First-principles data

With r2SCAN, we obtain for tetragonal Y5Ge2Sb in I4/mcm an avg. Bader charge (Y) of 1.38 e, an avg. Bader charge (Ge) of -2.18 e and an avg. Bader charge (Sb) of -2.20 e. With r2SCAN, we obtain for orthorhombic Sc3Zn2Al3 in Cmcm an avg. Bader charge (Sc) of 1.45 e, an avg. Bader charge (Zn) of -1.86 e and an avg. Bader charge (Al) of -0.21 e. Calculations on triclinic C26H38N4O8P2 in P-1 with r2SCAN+rVV10 yield an avg. Bader charge (C) of 0.10 e, an avg. Bader charge (H) of 0.19 e, an avg. Bader charge (P) of 3.64 e, an avg. Bader charge (O) of -1.45 e and an avg. Bader charge (N) of -1.34 e. With r2SCAN, we obtain for monoclinic Ti2VMo6 in C2/m an avg. Bader charge (Ti) of 1.12 e, an avg. Bader charge (V) of 0.54 e and an avg. Bader charge (Mo) of -0.46 e. Calculations on hexagonal Ce3ZnAlS7 in P63 with r2SCAN yield an avg. Bader charge (Ce) of 1.94 e, an avg. Bader charge (Zn) of 0.78 e, an avg. Bader charge (Al) of 2.35 e and an avg. Bader charge (S) of -1.28 e. With r2SCAN, we obtain for monoclinic Mg4AgAu in C2/m an avg. Bader charge (Mg) of 1.42 e, an avg. Bader charge (Ag) of -2.61 e and an avg. Bader charge (Au) of -3.08 e. Calculations on Ba4Zn3In in I4/mmm with r2SCAN yield an avg. Bader charge (Ba) of 1.06 e, an avg. Bader charge (Zn) of -0.98 e and an avg. Bader charge (In) of -1.32 e. Calculations on hexagonal YMg14Cu in P-6m2 with r2SCAN yield an avg. Bader charge (Cu) of -2.16 e. With r2SCAN+rVV10, we obtain for monoclinic C32H20Co2N2O8 in C2/m an avg. Bader charge (N) of -1.26 e, an avg. Bader charge (H) of 0.07 e, an avg. Bader charge (Co) of 1.18 e, an avg. Bader charge (C) of 0.26 e and an avg. Bader charge (O) of -1.19 e. Calculations on tetragonal C10H6Br4Cl2HgN2 in P-4b2 with r2SCAN+rVV10 yield an avg. Bader charge (Hg) of 0.98 e, an avg. Bader charge (C) of 0.21 e, an avg. Bader charge (N) of -1.29 e, an avg. Bader charge (H) of 0.14 e, an avg. Bader charge (Br) of -0.04 e and an avg. Bader charge (Cl) of -0.60 e. With r2SCAN+rVV10, we obtain for triclinic C9H12Cl2N4 in P-1 an avg. Bader charge (C) of 0.45 e, an avg. Bader charge (H) of 0.18 e, an avg. Bader charge (N) of -1.29 e and an avg. Bader charge (Cl) of -0.50 e. Calculations on trigonal Ga2Al4O9 in P-3c1 with r2SCAN yield an avg. Bader charge (Ga) of 2.01 e, an avg. Bader charge (Al) of 2.59 e and an avg. Bader charge (O) of -1.60 e. Calculations on tetragonal Pt2NbAl in P4/mmm with r2SCAN yield an avg. Bader charge (Pt) of -1.66 e, an avg. Bader charge (Nb) of 1.11 e and an avg. Bader charge (Al) of 2.21 e. Calculations on Sc6BSe5 in C2/m with r2SCAN yield an avg. Bader charge (Sc) of 1.62 e, an avg. Bader charge (B) of -2.43 e and an avg. Bader charge (Se) of -1.45 e. Calculations on hexagonal Y6PtSn2 in P-62m with r2SCAN yield an avg. Bader charge (Y) of 1.35 e, an avg. Bader charge (Pt) of -3.34 e and an avg. Bader charge (Sn) of -2.39 e. Calculations on CaLaFeMoO6 in Pc with r2SCAN+U yield an avg. Bader charge (Ca) of 1.61 e, an avg. Bader charge (La) of 2.15 e, an avg. Bader charge (Fe) of 1.89 e, an avg. Bader charge (Mo) of 2.33 e and an avg. Bader charge (O) of -1.33 e. With r2SCAN, we obtain for tetragonal Ba2Nb5O9 in P4/mmm an avg. Bader charge (Ba) of 1.59 e, an avg. Bader charge (Nb) of 1.75 e and an avg. Bader charge (O) of -1.32 e. With r2SCAN, we obtain for tetragonal TlCu2Se2 in I4/mmm an avg. Bader charge (Tl) of 0.59 e, an avg. Bader charge (Cu) of 0.42 e and an avg. Bader charge (Se) of -0.72 e. With r2SCAN, we obtain for orthorhombic Ag4In in Fdd2 an avg. Bader charge (Ag) of -0.11 e and an avg. Bader charge (In) of 0.44 e. With r2SCAN, we obtain for tetragonal La2Rh3GeSi4 in P-4m2 an avg. Bader charge (La) of 1.55 e, an avg. Bader charge (Rh) of -1.21 e, an avg. Bader charge (Ge) of -0.38 e and an avg. Bader charge (Si) of 0.23 e. With r2SCAN, we obtain for monoclinic Ba2SrTaO6 in P21/c an avg. Bader charge (Ba) of 1.59 e, an avg. Bader charge (Sr) of 1.59 e, an avg. Bader charge (Ta) of 3.00 e and an avg. Bader charge (O) of -1.30 e. With r2SCAN, we obtain for La2Ru7B8 in P42/m an avg. Bader charge (La) of 1.60 e, an avg. Bader charge (Ru) of -0.18 e and an avg. Bader charge (B) of -0.24 e. Calculations on tetragonal Ga2SiS in I-42d with r2SCAN yield an avg. Bader charge (Ga) of 0.58 e, an avg. Bader charge (Si) of -0.20 e and an avg. Bader charge (S) of -0.97 e. Calculations on Pu7O12 in R-3 with r2SCAN+U yield an avg. Bader charge (Pu) of 2.27 e and an avg. Bader charge (O) of -1.32 e. Calculations on tetragonal HfPdPtCu in I-4m2 with r2SCAN yield an avg. Bader charge (Hf) of 1.85 e, an avg. Bader charge (Pd) of -0.61 e, an avg. Bader charge (Pt) of -1.17 e and an avg. Bader charge (Cu) of -0.07 e. With r2SCAN+U, we obtain for monoclinic Na2CrH2F8 in C2/m an avg. Bader charge (Na) of 0.92 e, an avg. Bader charge (Cr) of 2.34 e, an avg. Bader charge (H) of 0.76 e and an avg. Bader charge (F) of -0.71 e. With r2SCAN, we obtain for orthorhombic HfNiPdPt in Pmmm an avg. Bader charge (Hf) of 1.85 e, an avg. Bader charge (Ni) of -0.18 e, an avg. Bader charge (Pd) of -0.59 e and an avg. Bader charge (Pt) of -1.09 e. Calculations on monoclinic CaPd3In6 in P21/m with r2SCAN yield an avg. Bader charge (Ca) of 1.38 e, an avg. Bader charge (Pd) of -0.95 e and an avg. Bader charge (In) of 0.25 e. With r2SCAN+rVV10, we obtain for monoclinic Ba3PdBi in P21/m an avg. Bader charge (Ba) of 1.11 e, an avg. Bader charge (Pd) of -1.52 e and an avg. Bader charge (Bi) of -1.82 e. With r2SCAN, we obtain for orthorhombic VMoPt4 in Pmmm an avg. Bader charge (V) of 1.30 e, an avg. Bader charge (Mo) of 1.09 e and an avg. Bader charge (Pt) of -0.60 e. Calculations on K2CaZnAs2 in Ibam with r2SCAN+rVV10 yield an avg. Bader charge (K) of 0.75 e, an avg. Bader charge (Ca) of 1.33 e, an avg. Bader charge (Zn) of 0.45 e and an avg. Bader charge (As) of -1.64 e. With r2SCAN+U, we obtain for tetragonal BiCoIrO6 in P42nm an avg. Bader charge (Bi) of 2.47 e, an avg. Bader charge (Co) of 1.51 e, an avg. Bader charge (Ir) of 2.16 e and an avg. Bader charge (O) of -1.02 e.